- eta-Hf₃N₂ (R3̄m, rhombohedral), -1% biaxial strain in the (0001) plane: r²SCAN+rVV10 near-Fermi-level density of states (DOS, window half-width ≈ 0.2 eV) 0.261 states/eV per atom
- TiPtCuAl3 (Amm2), at 3 GPa: DFT-PBEsol near-Fermi-level density of states (DOS, window half-width ≈ 0.2 eV) 0.459 states/eV per atom
- CuZn (R-3m): r²SCAN+rVV10 near-Fermi-level density of states (DOS, window half-width ≈ 0.2 eV) 0.259 states/eV per atom, Fermi velocity averaged over the Fermi surface 12.10 10⁵ m/s
- β1-PdZn, +2% uniaxial strain along [100]: DFT-r2SCAN near-Fermi-level density of states (DOS, window half-width ≈ 0.2 eV) 0.249 states/eV per atom, Fermi velocity averaged over the Fermi surface 9.750 10⁵ m/s, E(ε) − E(0) 2.302 meV/atom, uniaxial stress σ (positive in tension) 2.390 GPa
- CaAgGe (P-62m), +0.5% biaxial strain in the (0001) plane: DFT-PBEsol near-Fermi-level density of states (DOS, window half-width ≈ 0.2 eV) 0.518 states/eV per atom, E(ε) − E(0) 0.313 meV/atom, mean in-plane stress (negative in compression) 0.536 GPa
- Co5Pd3 (Pm), +1% biaxial strain in the (100) plane, other dimensions held: DFT-PBEsol near-Fermi-level density of states (DOS, window half-width ≈ 0.2 eV) 0.908 states/eV per atom, spin polarization P close to the Fermi level -64.05 %, largest single-site spin moment (m_max) 1.840 μ_B, E(ε) − E(0) 3.664 meV/atom, mean in-plane stress (negative in compression) 4.759 GPa
- InB3N2As2 (P3m1): r²SCAN+rVV10 near-Fermi-level density of states (DOS, window half-width ≈ 0.2 eV) 0.109 states/eV per atom
- Ti₄IrCu₃ (P4/mmm, tetragonal): RPBE near-Fermi-level density of states (DOS, window half-width ≈ 0.2 eV) 1.245 states/eV per atom
- AlTa (P3m1, trigonal): DFT-r2SCAN near-Fermi-level density of states (DOS, window half-width ≈ 0.2 eV) 0.656 states/eV per atom
- Co₂Ni (Cm, monoclinic), +3% uniaxial strain along [001], other dimensions held: DFT-PBEsol near-Fermi-level density of states (DOS, window half-width ≈ 0.2 eV) 0.976 states/eV per atom, spin polarization P close to the Fermi level -69.36 %, largest single-site spin moment (m_max) 1.653 μ_B, E(ε) − E(0) 9.996 meV/atom, uniaxial stress σ (positive in tension) 10.19 GPa
- MgSnGe₂As₄ (Cm, monoclinic): DFT-PBE (remark: doubtful) near-Fermi-level density of states (DOS, window half-width ≈ 0.2 eV) 0.099 states/eV per atom
- NbWS₂Se₂ (P6̄m2, hexagonal), -1% biaxial strain in the (0001) plane: optB88-vdW near-Fermi-level density of states (DOS, window half-width ≈ 0.2 eV) 0.505 states/eV per atom, E(ε) − E(0) 2.999 meV/atom, mean in-plane stress (negative in compression) -2.401 GPa
- ThAu (Cmcm, orthorhombic), +1% biaxial strain in the (001) plane: DFT-r2SCAN near-Fermi-level density of states (DOS, window half-width ≈ 0.2 eV) 1.044 states/eV per atom, Fermi velocity averaged over the Fermi surface 3.424 10⁵ m/s, E(ε) − E(0) 1.748 meV/atom, mean in-plane stress (negative in compression) 1.065 GPa
- MnFe₂ (Cmmm, orthorhombic), +1% biaxial strain in the (001) plane: DFT-PBE near-Fermi-level density of states (DOS, window half-width ≈ 0.2 eV) 1.135 states/eV per atom, spin polarization P close to the Fermi level 50.13 %, largest single-site spin moment (m_max) 2.288 μ_B, E(ε) − E(0) 2.731 meV/atom, mean in-plane stress (negative in compression) 3.851 GPa
- Sr2TiFeO6 (Fm-3m), -1.5% uniaxial strain along [110]: DFT-r2SCAN (remark: doubtful: the run may have ended in a false, metastable or unconverged electronic or spin state) near-Fermi-level density of states (DOS, window half-width ≈ 0.2 eV) 0.336 states/eV per atom, spin polarization P close to the Fermi level -23.08 %, largest single-site spin moment (m_max) 2.428 μ_B
- MoMnP₂ (P3̄m1, trigonal), on the lattice of CrMnP2: DFT (LDA) near-Fermi-level density of states (DOS, window half-width ≈ 0.2 eV) 0.449 states/eV per atom, Fermi velocity averaged over the Fermi surface 3.943 10⁵ m/s, spin polarization P close to the Fermi level -0.88 %, largest single-site spin moment (m_max) 1.234 μ_B
- ErNi₄Ag (F4̄3m, cubic): DFT-r2SCAN (remark: doubtful) near-Fermi-level density of states (DOS, window half-width ≈ 0.2 eV) 0.776 states/eV per atom, spin polarization P close to the Fermi level -58.46 %
- Sc₂Ni₂SnS (R3m, rhombohedral), +1% biaxial strain in the (0001) plane: DFT-PBEsol (remark: doubtful) near-Fermi-level density of states (DOS, window half-width ≈ 0.2 eV) 0.134 states/eV per atom
- FeNbSe₄ (P6̄m2, hexagonal), -2.4% biaxial strain in the (0001) plane: DFT-r2SCAN near-Fermi-level density of states (DOS, window half-width ≈ 0.2 eV) 0.540 states/eV per atom, spin polarization P close to the Fermi level 17.06 %, largest single-site spin moment (m_max) 2.347 μ_B
- LaIr₃Si₂ (P6/mmm, hexagonal), at 2.5 GPa: DFT-r2SCAN near-Fermi-level density of states (DOS, window half-width ≈ 0.2 eV) 0.233 states/eV per atom
- Cu3SbSe4 (I-42m), +1.5% shear strain between [110] and [001]: DFT-PBEsol near-Fermi-level density of states (DOS, window half-width ≈ 0.2 eV) 0.317 states/eV per atom
- RuIr2Co (C2/m), +1.6% biaxial strain in the (001) plane: TPSS near-Fermi-level density of states (DOS, window half-width ≈ 0.2 eV) 1.142 states/eV per atom, Fermi velocity averaged over the Fermi surface 4.157 10⁵ m/s, spin polarization P close to the Fermi level -11.36 %, largest single-site spin moment (m_max) 1.367 μ_B
- NbWTe₄, 2D sheet: DFT-r2SCAN near-Fermi-level density of states (DOS, window half-width ≈ 0.2 eV) 0.585 states/eV per atom
- TiNbSi₄ (F222, orthorhombic), +1% biaxial strain in the (100) plane: DFT-PBEsol near-Fermi-level density of states (DOS, window half-width ≈ 0.2 eV) 0.271 states/eV per atom, E(ε) − E(0) 3.399 meV/atom, mean in-plane stress (negative in compression) 3.990 GPa